Formula & Space group & System & Theory & Remark & Result \\
\hline
HfZrO4 & #7 & La_Hf-W_Hf pair, polar orthorhombic, layer-by-layer Hf/Zr ordering on (001), defect charge +1 & r2SCAN & such values missed their lab check & initial-state O 1s BE shift vs. the perfect crystal (avg. of 2 atoms, 3.1 Å from defect center) -0.07 eV; ΔEB(O 1s) w.r.t. perfect bulk (initial-state approx., 1 atom, 3.2 Å from defect center) 0.63 eV; initial-state ΔEB(O 1s), defective minus perfect crystal, for a single atom 3.7 Å from the defect centre (lower signed value of 2 site types there) 0.23 eV; initial-state chemical shift of the oxygen 1s binding energy, referenced to the perfect lattice, for the atom with the higher value of 2 distinct kinds lying 3.7 Å from the centre of the defect 1.10 eV; ΔEB(O 1s) w.r.t. perfect bulk (initial-state approx., 1 atom, 3.9 Å from defect center) 0.47 eV; ΔEB(O 1s) w.r.t. perfect bulk (initial-state approx., 1 atom, 4.0 Å from defect center) -0.09 eV \\
zinc-blende InP & #216 & Ga_i, in the energetically most favorable arrangement on its migration route & HSE06 & the same calculation in r2SCAN missed its lab check & one third of the trace of the isotropic elastic dipole tensor, Tr(P)/3, in the +1 charge state with the Fermi energy at the valence-band edge (positive if the defect expands the lattice) 9.4 eV \\
the reaction cyclo[CCCHCHCHCH]* + O* → cyclo[CCCCHCHCH]* + OH* on Rh(100) & - & - & harmonic transition-state theory on optB88-vdW//rev-vdW-DF2 & the same calculation in rev-vdW-DF2 missed its lab check on barriers & log10 of the forward rate constant in site⁻¹ s⁻¹ at 200 °C and unit coverages 0.6; log10 of the forward rate constant in site⁻¹ s⁻¹ at 300 °C and unit coverages 2.7; log10 of the forward rate constant in site⁻¹ s⁻¹ at 400 °C and unit coverages 4.2; log10 kb (s⁻¹ per site, unit coverages) at 300 °C 12.5 \\
the reaction SiH3N(CH3)2* → N(CH3)2* + SiH3* on Co/Si-terminated CoSi(100) precovered with 3.4 CO per nm² & - & 1.17 nm² cell & optB88-vdW//rev-vdW-DF2 & the same calculation in rev-vdW-DF2 missed its lab check on clean surfaces' barriers; an adsorbed state may be short-lived; it may split as it lands; only an estimate, as no saddle converged & intrinsic activation energy of the surface step, from the adsorbed reactant 1.28 eV \\
initially bare TiN(100) surface with N replaced by 3 F (1.4 per nm²) & - & recoil ejection of TiF2 from the surface, whole-group outward normal kick of TiF2 (shared ligands counted), surface bonds 4 Ti-N + 4 F-Ti, Ti depth 1.79 Å below the highest atom, 0.71 nm² cell at 0 K & r²SCAN molecular dynamics & not checked against measurements; a weaker kick sends it skimming sideways, and might free it in the end; the threshold for a recoil of one of its atoms alone could be quite different & critical recoil energy 8.92 eV; threshold recoil energy as a multiple of the removal energy without relaxation 0.98 \\
fourth transition state in the aqueous cleavage of the Si-N bond of Si(NH2)2-NH in the ring Si(NH2)2NH(SiH2NH)3 (a cluster model of silicon nitride) by water (helped by H3PO4) & - & 3 further explicit waters, etchant at 1 mol/L, associative path; at this point: H transfer & B3LYP-D4/C-PCM & - & Si–N distance to the leaving group 1.821 Å; abs(ν_imag) 733 1/cm \\
amorphous In-Ga-Zn oxide (In:Ga:Zn = 2:1:3) & - & Ga atom (bonded to 5 O; 2.95 Å from the defect) at interstitial H (charge -1; as H on metal; nearest metals Zn at 1.6 Å, In at 1.9 Å, Zn at 2.4 Å, Zn at 2.5 Å and Ga at 2.9 Å) & r2SCAN & such values missed their lab check; a learned potential made the glass; usually not the lowest form at this charge & ⁷¹Ga C_Q 17.5 MHz; asymmetry parameter η of the electric field gradient tensor 0.17 \\
a-InGaZnO4 surface at a coverage of 6.9 OH/nm² & - & band of the O-H stretch of hydrogen-bonded OH bonded to Ga (one mode per cell) at the reacting site before the step O-HfCl3* + H2O → O-HfCl2(OH)* + HCl (earlier: HfCl4 binds at O-H and loses Cl as HCl), 1.2 nm² per periodic cell & PBEsol & not checked against measurements; one small patch, and a learned potential made the glass; other bonds also changed, which the equation doesn't show & IIR per cell (E ⊥ surface) 0.2 km/mol \\
m-ZrO2 & - & Cl_O-Ta_Zr pair, charge 0, spin 1, on the O site with 3 Zr at a mean 2.09 Å, about C1 symmetry, nucleus: O with 3 Zr at 2.15 to 2.21 Å and 1 Ta at 2.16 Å, 2.16 Å from the atom with the most spin & DD-PBE0 on HSE06 geometries & the sign means little, as η is near 1 & CQ(¹⁷O) -0.76 MHz \\
amorphous InGaZnO_x (In/Ga/Zn molar ratio 1/3/6) & - & H atom (neighbours Ga at 1.59 Å (which has 3 O), Zn at 1.72 Å (4 O); nearest O at 2.29 and 2.48 Å) at an O vacancy with one H 4.0 Å away (charge 0; as H on metal; the missing O was bonded to 1 Ga and 3 Zn; the metals nearest to the vacant site are Zn at 1.6 Å, Zn at 1.7 Å, Zn at 1.8 Å, Zn at 3.5 Å and Zn at 3.5 Å) & HSE06 on r²SCAN geometries & a learned potential made the glass; this form is never the stable one in HSE06 & local s spin magnetization inside the PAW sphere 0.003 electrons \\
(10-10) surface of β-Si3N4 bearing 4.5 NH2 and 4.5 NH per square nanometer & - & band of the Hf-Cl stretch of Cl bonded to Hf (the lower in wavenumber of 2 such; one mode per cell) at the reacting site after the step N-H* + HfCl4 → N-HfCl3* + HCl, 1.3 nm² per periodic cell & rev-vdW-DF2 & such values missed their lab check in r2SCAN+rVV10; the product may have lower forms; less sure, as it couples to atoms that were held & harmonic vibrational frequency 296 1/cm \\
Al migration along the hcp Ru (10-13)[1-210] symmetric tilt GB & - & - & r2SCAN & this method missed its lab check & segregation energy, E_seg, with respect to the most stable bulk site in Ru (negative for attraction) -0.51 eV \\